Ni5CuSb2 (space group R3m, rhombohedral), 75% unlike-species pairs, R3m ordering; PBEsol; energy of formation: -0.07 eV/atom